| Compound | Case | Method | Remark | Result |
|---|---|---|---|---|
| free pair of neutral nickel and mercury atoms | lowest state found, E(AB) − E(A) − E(B) | scalar-relativistic LDA | not checked against measurements | two-body interaction energy at 1.4 Å separation 27.85 eV; two-body interaction energy at 1.5 Å separation 17.02 eV; two-body interaction energy at 1.6 Å separation 10.07 eV; two-body interaction energy at 1.8 Å separation 2.863 eV; two-body interaction energy at 2 Å separation 0.534 eV; two-body interaction energy at 2.2 Å separation -0.769 eV |
| free pair of neutral bromine and xenon atoms | lowest state found, E(AB) − E(A) − E(B) | scalar-relativistic LDA | not checked against measurements | two-body interaction energy at 0.3 Å separation 10981.7 eV; two-body interaction energy at 0.35 Å separation 7492.7 eV; two-body interaction energy at 0.4 Å separation 5188.5 eV; two-body interaction energy at 0.45 Å separation 3669.6 eV; two-body interaction energy at 0.5 Å separation 2690.1 eV; two-body interaction energy at 0.6 Å separation 1554.5 eV |
| free pair of neutral iodine and barium atoms | lowest state found, E(AB) − E(A) − E(B) | scalar-relativistic PBE0 | not checked against measurements | two-body interaction energy at 0.35 Å separation 10468.7 eV; two-body interaction energy at 0.4 Å separation 7275.4 eV; two-body interaction energy at 0.45 Å separation 5209.5 eV; two-body interaction energy at 0.5 Å separation 3807.7 eV; two-body interaction energy at 0.6 Å separation 2094.0 eV; two-body interaction energy at 0.7 Å separation 1269.6 eV |
| free pair of neutral carbon and iron atoms | lowest state found, E(AB) − E(A) − E(B) | scalar-relativistic Hartree-Fock | not checked against measurements | two-body interaction energy at 0.1 Å separation 11123.0 eV; two-body interaction energy at 0.125 Å separation 7758.6 eV; two-body interaction energy at 0.15 Å separation 5658.7 eV; two-body interaction energy at 0.2 Å separation 3244.6 eV; two-body interaction energy at 0.25 Å separation 1997.1 eV; two-body interaction energy at 0.3 Å separation 1306.8 eV |